Relaxed structures from a DFT study of Ca on Al's site in InAl3As4 (P-43m)

They can include metastable forms and reference structures, such as a clean host or a free molecule. Learned potentials proposed many of the starting structures, and made any amorphous part.

A periodic cell (Al17As24CaIn6, charge +3, net moment 2 μB), relaxed in HSE06 with forces of up to 0.13 eV/Å left:
48
Lattice="-5.7807 -5.7807 5.7807 -5.7807 5.7807 5.7807 -5.7807 0 -11.5614" pbc="T T T"
As -7.267 -1.495 -10.003
As -7.67 1.043 -6.801
In -11.48 0.049 -5.852
In -5.517 -0.021 -5.779
In -11.596 -5.697 -5.682
Al -8.63 -2.871 -5.715
Al -8.819 2.877 -5.607
As -7.178 -1.481 -4.33
As -10.15 1.46 -4.148
As -9.983 -3.971 -3.935
Al -8.556 0.004 -2.959
Al -5.789 2.869 -2.955
Al -2.838 -0.028 -2.895
Al -11.598 2.903 -2.809
Ca -12.424 -2.77 -2.723
As -9.849 -1.738 -1.743
As -9.951 4.246 -1.569
As -4.22 -1.53 -1.545
As -13.08 1.484 -1.463
As -7.221 1.48 -1.523
As -15.824 -1.46 -1.425
In -11.531 -0.11 -0.106
Al -8.53 -2.953 -0.027
In -5.697 -0.01 -0.028
Al -8.595 2.871 -0.041
As -10.004 1.434 1.381
As -9.951 -4.233 1.519
As -13.062 -1.51 1.457
As -7.259 -1.458 1.46
As -7.249 4.272 1.483
As -4.231 1.528 1.562
Al -8.653 -0.003 2.849
Al -11.468 2.847 2.828
Al -5.868 -2.887 2.87
Al -3.005 -0.136 2.917
Al -14.357 0.047 2.912
Al -5.778 2.933 2.905
As -10.097 -1.5 4.161
As -7.294 1.529 4.244
As -7.289 -4.264 4.301
As -4.336 -1.635 4.306
As -12.927 1.489 4.257
Al -8.8 -2.904 5.667
In -11.49 -0.036 5.775
Al -8.634 2.911 5.779
As -7.719 -1.075 6.883
As -10.113 1.598 7.26
Al -8.81 0.156 8.714

A periodic cell (Al17As24CaIn6, charge +3), relaxed in HSE06 with forces of up to 0.10 eV/Å left:
48
Lattice="-5.7807 -5.7807 5.7807 -5.7807 5.7807 5.7807 -5.7807 0 -11.5614" pbc="T T T"
As -7.255 -1.501 -9.995
As -10.085 -1.613 -7.237
As -7.641 1.059 -6.778
In -11.613 -5.716 -5.702
Al -8.631 -2.858 -5.654
In -5.546 -0.074 -5.724
Al -8.805 2.902 -5.597
As -7.13 -1.537 -4.274
As -10.122 1.435 -4.154
As -10.038 -3.876 -3.83
Al -8.564 -0.075 -2.951
Al -2.842 -0.017 -2.906
Al -5.789 2.854 -2.94
Ca -12.644 -2.783 -2.805
Al -11.567 2.902 -2.804
As -9.941 -1.881 -1.866
As -9.954 4.259 -1.553
As -4.214 -1.517 -1.539
As -7.239 1.446 -1.538
As -15.801 -1.443 -1.432
As -13.069 1.508 -1.437
Al -8.556 -2.959 -0.065
In -11.549 -0.121 -0.094
In -5.702 -0.007 -0.03
Al -8.589 2.859 -0.048
As -7.265 -1.476 1.431
As -9.998 1.414 1.37
As -9.966 -4.232 1.504
As -13.072 -1.489 1.497
As -4.221 1.528 1.548
As -7.249 4.277 1.475
Al -8.632 -0.008 2.831
Al -5.843 -2.863 2.852
Al -2.979 -0.109 2.916
Al -14.376 0.089 2.949
Al -11.456 2.812 2.862
Al -5.763 2.953 2.887
As -10.078 -1.497 4.17
As -7.274 1.551 4.205
As -7.263 -4.25 4.291
As -12.902 1.463 4.296
Al -8.779 -2.91 5.665
In -5.692 0.099 5.663
In -11.474 -0.048 5.793
Al -8.618 2.918 5.756
As -7.721 -1.002 6.836
As -10.087 1.602 7.254
Al -8.791 0.193 8.73

A periodic cell (Al17As24CaIn6, charge +2, net moment 3 μB), relaxed in HSE06:
48
Lattice="-5.7807 -5.7807 5.7807 -5.7807 5.7807 5.7807 -5.7807 0 -11.5614" pbc="T T T"
As -7.28 -1.497 -10.058
As -7.624 1.15 -6.947
In -11.549 -5.761 -5.756
Al -8.629 -2.9 -5.785
In -11.506 0.038 -5.83
In -5.63 -0.048 -5.752
Al -8.789 2.9 -5.675
As -9.927 -4.321 -4.297
As -7.268 -1.501 -4.285
As -10.122 1.489 -4.194
Al -2.867 -0.023 -2.891
Al -8.578 0.066 -2.909
Al -11.596 2.915 -2.863
Ca -11.872 -2.839 -2.803
As -7.248 -4.28 -1.529
As -4.252 -1.511 -1.516
As -13.058 1.497 -1.514
As -7.222 1.537 -1.503
As -10.01 4.254 -1.544
As -9.817 -1.382 -1.388
Al -8.568 -2.923 0.031
In -11.564 0.005 -0.005
In -5.76 -0.014 -0.017
Al -8.637 2.894 -0.022
As -9.998 -4.267 1.513
As -13.04 -1.54 1.471
As -7.261 -1.47 1.521
As -10.027 1.52 1.48
As -4.272 1.504 1.52
As -7.271 4.277 1.492
Al -11.541 -2.901 2.847
Al -5.85 -2.904 2.902
Al -2.997 -0.114 2.86
Al -14.381 -0.024 2.881
Al -8.668 0.011 2.873
Al -11.527 2.886 2.887
Al -5.791 2.897 2.875
As -10.089 -1.481 4.205
As -7.295 -4.3 4.292
As -4.323 -1.592 4.296
As -7.306 1.529 4.264
As -4.276 4.261 4.276
Al -8.776 -2.93 5.684
In -11.545 -0.008 5.767
Al -8.669 2.903 5.793
As -7.639 -1.2 6.984
As -10.119 1.567 7.269
Al -8.789 0.108 8.706

A periodic cell (Al17As24CaIn6, net moment 1 μB), relaxed in DD-RSH-CAM with forces of up to 0.12 eV/Å left:
48
Lattice="-5.7807 -5.7807 5.7807 -5.7807 5.7807 5.7807 -5.7807 0 -11.5614" pbc="T T T"
As -7.331 -1.511 -10.008
As -7.425 1.404 -7.217
Al -8.543 -2.837 -5.858
In -5.808 0.001 -5.775
Al -8.721 2.834 -5.769
As -9.654 -4.661 -4.637
As -7.269 -1.505 -4.233
As -10.077 1.483 -4.248
Ca -11.434 -3.017 -3.087
Al -2.908 -0.007 -2.896
Al -8.61 0.059 -2.855
Al -11.542 2.895 -2.906
As -13.02 1.482 -1.553
As -7.278 -4.274 -1.496
As -4.287 -1.494 -1.493
As -7.235 1.573 -1.509
As -10.062 4.282 -1.503
As -9.869 -1.425 -1.427
Al -8.61 -2.863 0.044
In -11.512 -0.011 -0.023
In -5.801 0.009 0.006
Al -8.67 2.901 -0.003
As -13.013 -1.577 1.436
As -10.033 -4.284 1.475
As -10.063 1.531 1.503
As -4.289 1.507 1.512
As -7.292 4.295 1.495
As -7.265 -1.485 1.561
Al -11.515 -2.894 2.852
Al -5.816 -2.89 2.933
Al -14.31 -0.126 2.933
Al -8.67 0.04 2.886
Al -2.977 -0.029 2.946
Al -11.551 2.886 2.908
Al -5.802 2.902 2.864
As -10.075 -1.478 4.217
As -7.347 -4.26 4.286
As -4.334 -1.543 4.329
As -7.298 1.557 4.263
In -5.897 5.707 5.725
Al -8.754 -2.846 5.758
In -11.549 -0.007 5.774
In -5.837 0.034 5.779
Al -8.691 2.901 5.791
As -7.473 -1.387 7.182
As -10.12 1.557 7.29
Al -8.733 0.059 8.638
As -10.049 -1.515 10.035

A periodic cell (Al17As24CaIn6, charge -1), relaxed in DD-RSH-CAM:
48
Lattice="-5.7807 -5.7807 5.7807 -5.7807 5.7807 5.7807 -5.7807 0 -11.5614" pbc="T T T"
As -7.297 -1.493 -10.043
As -10.095 -1.575 -7.23
As -7.479 1.341 -7.158
Al -8.609 -2.943 -5.794
In -5.799 -0.037 -5.77
Al -8.737 2.837 -5.76
In -11.54 5.748 -5.795
As -9.878 -4.427 -4.392
As -7.279 -1.534 -4.239
As -10.092 1.487 -4.232
Ca -11.572 -2.853 -2.882
Al -5.783 -2.89 -2.852
Al -2.892 -0.007 -2.89
Al -8.597 0.056 -2.864
Al -11.565 2.894 -2.89
As -7.289 -4.293 -1.502
As -4.277 -1.498 -1.49
As -13.037 1.487 -1.547
As -7.223 1.571 -1.512
As -10.045 4.283 -1.522
As -9.83 -1.355 -1.36
Al -8.6 -2.865 0.045
In -11.53 0.019 0.008
In -5.795 0.002 0.005
Al -8.672 2.902 -0.013
As -13.03 -1.568 1.449
As -10.027 -4.298 1.472
As -4.275 1.488 1.504
As -10.061 1.551 1.524
As -7.287 4.287 1.488
As -7.261 -1.486 1.569
Al -11.521 -2.894 2.829
Al -14.38 -0.064 2.845
Al -2.968 -0.069 2.934
Al -8.671 0.04 2.891
Al -5.783 2.893 2.852
Al -5.826 -2.894 2.951
As -10.082 -1.488 4.209
As -4.281 4.243 4.24
As -7.32 -4.297 4.309
As -7.284 1.555 4.256
Al -8.746 -2.865 5.738
In -11.546 0.001 5.772
In -5.809 0.02 5.765
Al -8.673 2.903 5.797
As -7.511 -1.35 7.133
As -10.122 1.57 7.294
Al -8.747 0.053 8.642

A periodic cell (Al17As24CaIn6, net moment 1 μB), relaxed in DD-RSH-CAM:
48
Lattice="-5.7807 -5.7807 5.7807 -5.7807 5.7807 5.7807 -5.7807 0 -11.5614" pbc="T T T"
As -7.275 -1.508 -10.027
Al -8.7 -0.061 -8.618
As -10.048 -1.599 -7.246
As -7.4 1.397 -7.209
Al -8.596 -2.962 -5.756
In -5.773 -0.02 -5.786
In -11.46 0.051 -5.827
Al -8.691 2.827 -5.759
In -11.519 5.748 -5.758
As -9.907 -4.399 -4.333
As -7.258 -1.518 -4.253
As -10.039 1.488 -4.204
Ca -11.696 -2.673 -3.082
Al -5.779 -2.896 -2.861
Al -2.891 -0.025 -2.882
Al -11.551 2.883 -2.876
Al -8.587 0.01 -2.828
As -7.28 -4.293 -1.495
As -4.267 -1.519 -1.485
As -13.011 1.474 -1.51
As -7.224 1.544 -1.49
As -10.035 4.264 -1.512
As -9.878 -1.432 -1.393
Al -8.616 -2.892 0.043
In -11.501 -0.021 0.023
In -5.787 -0.025 0.009
Al -8.663 2.889 -0.004
As -10.025 -4.303 1.499
As -13.032 -1.562 1.472
As -10.052 1.537 1.525
As -4.282 1.462 1.529
As -7.278 4.263 1.513
As -7.273 -1.494 1.561
Al -11.536 -2.912 2.846
Al -5.833 -2.887 2.944
Al -14.387 -0.06 2.874
Al -8.673 0.022 2.887
Al -5.775 2.882 2.874
As -10.089 -1.485 4.223
As -7.29 -4.323 4.305
As -7.296 1.526 4.286
As -4.277 4.232 4.272
Al -8.794 -2.965 5.692
In -11.566 -0.009 5.782
Al -8.666 2.907 5.821
As -7.723 -1.121 6.899
As -10.127 1.559 7.293
Al -8.793 0.104 8.736

A periodic cell (Al17As24CaIn6, charge +1, net moment 2 μB), relaxed in DD-RSH-CAM:
48
Lattice="-5.7807 -5.7807 5.7807 -5.7807 5.7807 5.7807 -5.7807 0 -11.5614" pbc="T T T"
As -7.648 1.19 -7.022
In -11.548 -5.746 -5.76
Al -8.667 -2.95 -5.791
In -5.704 -0.067 -5.783
Al -8.817 2.912 -5.736
As -9.992 -4.291 -4.273
As -7.288 -1.536 -4.29
As -10.135 1.475 -4.249
Al -8.552 0.105 -2.961
Al -2.879 -0.02 -2.906
Al -11.597 2.904 -2.891
Ca -11.633 -2.78 -2.557
As -13.083 1.495 -1.558
As -10.025 4.26 -1.568
As -7.27 -4.307 -1.542
As -4.266 -1.509 -1.524
As -7.214 1.564 -1.526
As -9.671 -1.193 -1.221
In -5.772 -0.007 -0.024
In -11.615 0.066 0.025
Al -8.654 2.905 -0.04
Al -8.536 -2.941 0.055
As -10.026 -4.288 1.472
As -13.054 -1.561 1.456
As -7.249 -1.472 1.54
As -1.511 -1.5 1.484
As -10.031 1.541 1.495
As -4.291 1.501 1.489
As -7.284 4.278 1.476
Al -11.514 -2.881 2.83
Al -3.02 -0.116 2.834
Al -14.419 -0.019 2.818
Al -5.828 -2.916 2.914
Al -8.664 0.022 2.883
Al -11.553 2.891 2.9
Al -5.795 2.891 2.863
As -10.066 -1.493 4.21
As -4.317 4.285 4.248
As -7.315 -4.296 4.283
As -4.33 -1.578 4.312
As -7.291 1.53 4.258
Al -8.734 -2.9 5.725
In -11.538 -0.012 5.76
In -5.831 -0.027 5.764
Al -8.674 2.891 5.775
As -7.49 -1.421 7.181
As -10.111 1.558 7.269
Al -8.762 0.041 8.631

A periodic cell (Al17As24CaIn6, charge +3, net moment 2 μB), relaxed in DD-RSH-CAM with forces of up to 0.12 eV/Å left:
48
Lattice="-5.7807 -5.7807 5.7807 -5.7807 5.7807 5.7807 -5.7807 0 -11.5614" pbc="T T T"
As -7.264 -1.493 -10.005
As -7.68 1.04 -6.798
In -11.476 0.046 -5.85
In -5.517 -0.017 -5.783
In -11.586 -5.689 -5.675
Al -8.632 -2.874 -5.714
Al -8.821 2.877 -5.607
As -7.178 -1.484 -4.328
As -10.15 1.462 -4.144
As -9.986 -3.966 -3.93
Al -8.557 0.004 -2.959
Al -5.792 2.869 -2.958
Al -2.838 -0.027 -2.895
Al -11.6 2.903 -2.807
Ca -12.431 -2.769 -2.722
As -9.847 -1.744 -1.751
As -9.95 4.245 -1.572
As -4.218 -1.533 -1.546
As -13.081 1.482 -1.461
As -7.221 1.48 -1.524
As -15.822 -1.459 -1.425
In -11.526 -0.117 -0.114
Al -8.531 -2.951 -0.029
In -5.695 -0.009 -0.027
Al -8.596 2.871 -0.042
As -10.004 1.433 1.379
As -9.95 -4.231 1.521
As -13.063 -1.507 1.455
As -7.261 -1.456 1.46
As -7.25 4.271 1.484
As -4.227 1.53 1.564
Al -11.466 2.846 2.827
Al -5.872 -2.886 2.872
Al -3.003 -0.138 2.916
Al -14.359 0.048 2.909
Al -8.654 -0.003 2.85
Al -5.776 2.934 2.906
As -10.098 -1.503 4.157
As -7.294 1.529 4.243
As -7.288 -4.267 4.303
As -4.334 -1.639 4.304
As -12.927 1.489 4.256
Al -8.799 -2.903 5.666
In -11.486 -0.037 5.777
Al -8.632 2.911 5.781
As -7.724 -1.072 6.88
As -10.114 1.603 7.263
Al -8.811 0.155 8.713

A periodic cell (Al17As24CaIn6, charge +3), relaxed in DD-RSH-CAM:
48
Lattice="-5.7807 -5.7807 5.7807 -5.7807 5.7807 5.7807 -5.7807 0 -11.5614" pbc="T T T"
As -7.255 -1.498 -9.996
As -10.085 -1.624 -7.246
As -7.648 1.054 -6.771
In -11.596 -5.695 -5.681
Al -8.634 -2.863 -5.658
In -5.536 -0.067 -5.733
Al -8.807 2.899 -5.596
As -7.136 -1.533 -4.281
As -10.126 1.441 -4.145
As -10.041 -3.884 -3.838
Al -8.565 -0.069 -2.953
Al -2.84 -0.018 -2.903
Al -5.794 2.855 -2.943
Ca -12.657 -2.785 -2.799
Al -11.577 2.903 -2.8
As -9.939 -1.872 -1.859
As -9.949 4.252 -1.561
As -4.212 -1.524 -1.544
As -7.239 1.447 -1.538
As -15.8 -1.443 -1.431
As -13.072 1.505 -1.436
Al -8.556 -2.958 -0.065
In -11.537 -0.135 -0.108
In -5.694 -0.005 -0.028
Al -8.588 2.859 -0.048
As -7.268 -1.473 1.43
As -9.998 1.416 1.369
As -9.961 -4.227 1.51
As -13.073 -1.49 1.494
As -7.25 4.275 1.478
As -4.214 1.534 1.557
Al -8.633 -0.006 2.831
Al -5.854 -2.867 2.851
Al -2.976 -0.112 2.919
Al -14.376 0.087 2.943
Al -11.459 2.813 2.855
Al -5.763 2.955 2.893
As -10.077 -1.502 4.163
As -7.276 1.548 4.208
As -7.265 -4.253 4.293
As -12.906 1.465 4.29
Al -8.777 -2.908 5.665
In -5.683 0.088 5.669
In -11.471 -0.048 5.791
Al -8.616 2.919 5.758
As -7.727 -1.001 6.835
As -10.088 1.608 7.257
Al -8.792 0.192 8.728

A periodic cell (Al17As24CaIn6, charge +2, net moment 3 μB), relaxed in DD-RSH-CAM:
48
Lattice="-5.7807 -5.7807 5.7807 -5.7807 5.7807 5.7807 -5.7807 0 -11.5614" pbc="T T T"
As -7.28 -1.497 -10.057
As -7.629 1.151 -6.947
In -11.55 -5.76 -5.756
Al -8.627 -2.898 -5.786
In -11.505 0.036 -5.827
In -5.63 -0.044 -5.754
Al -8.79 2.899 -5.676
As -9.921 -4.321 -4.297
As -7.268 -1.501 -4.283
As -10.122 1.491 -4.191
Al -2.867 -0.024 -2.891
Al -8.578 0.067 -2.908
Al -11.598 2.915 -2.862
Ca -11.876 -2.84 -2.802
As -7.248 -4.278 -1.529
As -4.25 -1.512 -1.515
As -13.06 1.496 -1.514
As -7.221 1.538 -1.504
As -10.009 4.253 -1.545
As -9.817 -1.387 -1.394
Al -8.569 -2.921 0.03
In -11.562 0.004 -0.008
In -5.76 -0.014 -0.016
Al -8.637 2.893 -0.023
As -9.997 -4.266 1.514
As -13.041 -1.54 1.469
As -7.263 -1.47 1.522
As -10.027 1.522 1.481
As -4.27 1.505 1.521
As -7.272 4.276 1.492
Al -11.542 -2.901 2.845
Al -5.852 -2.903 2.903
Al -2.996 -0.114 2.861
Al -14.379 -0.026 2.882
Al -8.668 0.011 2.874
Al -11.526 2.887 2.887
Al -5.791 2.898 2.875
As -10.089 -1.483 4.202
As -7.297 -4.3 4.292
As -4.323 -1.594 4.295
As -7.306 1.53 4.263
As -4.274 4.261 4.275
Al -8.776 -2.928 5.684
In -11.542 -0.008 5.767
Al -8.668 2.902 5.794
As -7.64 -1.203 6.986
As -10.12 1.571 7.271
Al -8.789 0.107 8.704
